DFT results

Crystal & Case & Theory & Remark & Result \\
\hline
HfO2 (amorphous) & reaction Hf-O + HBr → Hf-Br + H-O of one molecule with one Hf-O bond, for one 2.26 Å bond chosen as representative, with 7 O around the Hf under attack and 4 Hf around the leaving O, at 103°, 114° and 137° to the bond & r2SCAN+rVV10 & this method missed its lab check on reaction energies; a learned potential made the glass; other bonds change too; the search is unsure in glasses with a metal; the molecule falls apart with no barrier; includes a lasting rearrangement of the glass & energy of the product minus that of the free molecule plus the empty glass 2.52 eV \\
the reaction CH* + O* → OH* + C* on Mo(111) & - & RPBE//rev-vdW-DF2 & not checked against measurements & reaction energy for separately adsorbed reactants and products 0.40 eV \\
the reaction Ti(NH2)(HI)I3* → Ti(NH2)I3* + HI* on N/Ti-terminated TiN(100) & - & RPBE//rev-vdW-DF2 & this method puts whole depositions too far uphill; a pose with a barely broken bond is lower & reaction energy for separately adsorbed reactants and products -1.20 eV \\
amorphous SiO2 with 4.1 Si-CH3 per nm² & etch step (*O)3Si(CH3) + HF(g) + NH3(g) → (*O)2SiF(CH3) + *OH + NH3(g) (HF breaking the Si-O back bond, with NH3 as the proton's relay), at the Si that starts bonded to O at 1.61, O at 1.64, O at 1.66 and C at 1.84 Å, whose 1.66 Å bond breaks, 1.45 nm² cell & RPBE//r2SCAN+rVV10 & not checked against measurements; may include the release of crowding strain; one patch of a glass that a learned potential made; one site of one small amorphous model & relative energy of the separated products (separated reactants = 0) -1.70 eV; reaction energy before product desorption (relative to isolated reactants) -1.91 eV \\